Computed values

HSE06 gives Ag1 Al1 Hf1 Se4 in I-4 a conduction-band effective mass of 0.68 m₀.

r2SCAN gives Ba8 Ge1 P8 Sn3 in P1 (biaxially strained by -1.6% in the (001) plane) a conduction-band effective mass of 0.55 m₀.

LAK gives Al6 As1 P5 in Cm (remark: doubtful) a conduction-band effective mass of 0.34 m₀.

r²SCAN+D3(BJ) predicts that F2 H2 Sn1 in C2/c (at 2 gigapascals) (remark: doubtful) has a conduction-band effective mass of 0.82 m₀.

r2SCAN predicts that Sn4Hg2S3Te3 in Pm has a conduction-band effective mass of 0.18 m₀.

rev-vdW-DF2 gives Mg1 O4 Sn3 in I4mm a conduction-band effective mass of 0.49 m₀.

mTASK gives Mg2 Pb2 S1 Se3 in P4mm (at 6 gigapascals) a conduction-band effective mass of 0.31 m₀.

rVV10 predicts that C2H6O2S in Cmcm has a conduction-band effective mass of 0.62 m₀.

r²SCAN+D3(BJ) gives Mg1 O3 Sn2 in C2/m (biaxially strained by -2% in the (001) plane) a conduction-band effective mass of 0.61 m₀.

rVV10 predicts that C12H12P2S2 in P-1 (at 3 gigapascals) has a conduction-band effective mass of 1.21 m₀.

PBEsol gives Cd3HgS4 in Amm2 (-1.5% biaxial strain in the (010) plane) a conduction-band effective mass of 0.10 m₀.

r2SCAN gives C1 N1 in Pnnm (at 4 gigapascals) (remark: doubtful: the k-points may have missed a band edge, or a crossing of bands) a conduction-band effective mass of 0.92 m₀.

TM predicts that Cd1 Pb1 Se2 in P3m1 (at 4 gigapascals) has a conduction-band effective mass of 0.73 m₀.

HSE06 predicts that Na2 S1 Se3 Ta2 in P3m1 has a conduction-band effective mass of 0.46 m₀.

r2SCAN predicts that chalcopyrite CuGaS2 in I-42d (ε = -3% along [110], all other strain components zero) has a conduction-band effective mass of 0.18 m₀. Experimentally, unstrained CuGaS2 (I-42d) has an electron mass of 0.13 m_e (phase-shift-difference).

r2SCAN gives O4 S3 Y4 in Amm2 (at 1.5 gigapascals) a conduction-band effective mass of 0.37 m₀.

PBEsol predicts that Ga6AlPSb6 in Imm2 (-1% biaxial strain in the (001) plane) (remark: doubtful: the gap is so narrow that the bands may be inverted) has a conduction-band effective mass of 0.03 m₀.

GAM predicts that Cu2 Mg1 S2 Se2 Sn1 in C2 has a conduction-band effective mass of 0.11 m₀.

SCAN gives CdMgSeTe in Pmn21 a conduction-band effective mass of 0.15 m₀.

r2SCAN gives Fe1 Sb1 Se1 in P21/c (biaxially strained by +2.4% in the (001) plane) a conduction-band effective mass of 1.90 m₀.

HSE06 gives BaPtO3 in P63/mmc (on the lattice of BaNiO3) a conduction-band effective mass of 0.91 m₀.

r2SCAN predicts that Ag1 Al1 Ge1 S4 in I-4 (ε = +2% along [001], all other strain components zero) (remark: doubtful) has a conduction-band effective mass of 0.39 m₀.

PBEsol predicts that La2 Na1 Se4 Tl1 in P2/m (remark: doubtful) has a conduction-band effective mass of 0.69 m₀.

HSE06 gives K2 O9 Ti4 in C2/m (-1.2% [010] uniaxial strain) (remark: doubtful: the k-points may have missed a band edge, or a crossing of bands) a conduction-band effective mass of 2.28 m₀.

r2SCAN predicts that Ag3 C6 Cs1 K2 in C2/m (remark: doubtful) has a conduction-band effective mass of 0.52 m₀.

r²SCAN+rVV10 gives Bi1 Cs1 H1 In1 in P3m1 (remark: doubtful: the gap is so narrow that the bands may be inverted) a conduction-band effective mass of 0.03 m₀.

SOGGA gives Al1 Ga1 O3 in C2/c a conduction-band effective mass of 0.32 m₀.

HSE06+D3 gives TlInCl6 in C2 (-2.4% biaxial strain in the (001) plane) a conduction-band effective mass of 0.85 m₀.

r2SCAN gives Ba2 Bi2 Mg1 in Cmc21 a conduction-band effective mass of 0.13 m₀.

HSE06 predicts that F3 O3 Tl3 W1 in R3 (at 8 gigapascals) has a conduction-band effective mass of 0.59 m₀.

r2SCAN gives Ag4 Ge1 S6 Si1 in Cm (at 6 gigapascals) (remark: doubtful) a conduction-band effective mass of 0.30 m₀.

r2SCAN gives Al1 La1 O5 Ti1 in C2/c (biaxially strained by +1.5% in the (001) plane) a conduction-band effective mass of 3.16 m₀.